DFT results

WC predicts that HfMoN2 in P-6m2 has a DOS within ~0.4 eV of E$_F$ of 0.569 states/eV per atom.
Experiment gives PbS (Fm-3m) an electron affinity of 4.6 eV (300 K). DFT-PBE gives the (110) surface of galena (PbS) in Fm-3m (10.6 Å film) an electron affinity (EA) of 4.3 eV.
DFT (LDA) predicts that Al6 Ga4 In1 N12 Sc1 in P1 (remark: doubtful: it includes the strain energy of another functional's geometry) has an energy relative to the composition-weighted average of InGa$_2$Al$_3$N$_6$ and ScGa$_2$Al$_3$N$_6$ in their Cm forms of -1.723 meV/atom.
DFT (r2SCAN) gives Ag on the Pd site (Ag$_{Pd}$) in Fe1 Pd1 Si4 in R-3m (1 of 4 replaced) a DOS within ~0.4 eV of E$_F$ of 0.310 states/eV per atom.